First-principles data

Crystal, Space group, Theory, Mean atomic volume [Å^3/atom]
KNaPdC2, #156, r2SCAN meta-GGA, 21.4